{"compound": "bare TiN(100)", "system": "reaction [C2H5S]* + Ru(tmm)(CO)3 → [C2H5S]Ru(tmm)(CO)2* + CO (Ru(tmm)(CO)3 = tricarbonyl(trimethylenemethane)ruthenium) at a full inhibitor layer of ethanethiol (bound by EtSH → C2H5S* + ½ H2; 5.0 per nm²), 1.78 nm² cell, gas at 10 Pa", "method": "transition-state theory on optB88-vdW//r2SCAN+rVV10", "remark": "not checked against measurements; an unconfirmed saddle; other bonds change too; with estimated vibrations", "log10 of the reverse rate constant in s⁻¹ at 250 °C": 6.7, "log10 of the reactive uptake coefficient at 250 °C": -21.2}
{"compound": "bare Cu(111)", "system": "reaction HfCp(NMe2)3 → C11H22HfN3* + H* (by C-H scission; HfCp(NMe2)3 = (cyclopentadienyl)tris(dimethylamido)hafnium) at a full inhibitor layer of pyrrole (bound by pyrrole → C4H4N* + ½ H2; 4.0 per nm²), less one molecule per cell,, 1.48 nm² cell, gas at 10 Pa", "method": "transition-state theory on rev-vdW-DF2//r2SCAN+rVV10", "remark": "not checked against measurements; a product has no bond to the surface, and might desorb; with estimated vibrations", "log10 of the reverse rate constant in s⁻¹ at 250 °C": 10.6}
{"compound": "amorphous Al2O3 with 7.2×10¹⁴ OH/cm²", "system": "reaction [C6H6N]* + MoOF4 → F* + [C6H6N]MoOF3 at a full inhibitor layer of aniline (bound by aniline + OH* → C6H6N* + H2O; 4.5 per nm²), less one molecule per cell,, 10 Pa gas pressure, 1.11 nm² cell", "method": "transition-state theory on r2SCAN+rVV10", "remark": "not checked against measurements; from a constrained structure, not a true saddle; in the adsorbed product the ligand only bridges to the surface; its electronic state is in doubt; one patch of a glass that a learned potential made; the slab has a lower form; with estimated vibrations", "log10 of the reverse rate constant in s⁻¹ at 400 °C": 11.2}
{"compound": "clean (110) surface of tungsten", "system": "reaction Mo(NtBu)2(NMe2)2 → Mo(NtBu)2(NMe2)* + NMe2* (Mo(NtBu)2(NMe2)2 = bis(tert-butylimido)bis(dimethylamido)molybdenum) at a full inhibitor layer of trimethoxy(propyl)silane (bound by Si(nPr)(OMe)3 → SiC5H13O2* + CH2O* + ½ H2; 2.0 per nm²), 10 Pa gas pressure, 1.48 nm² cell", "method": "transition-state theory on rev-vdW-DF2//r2SCAN+rVV10", "remark": "not checked against measurements; a product has no bond to the surface, and might desorb; the inhibitors move aside, over an unknown barrier; with estimated vibrations", "log10 of the reverse rate constant in s⁻¹ at 250 °C": -3.5}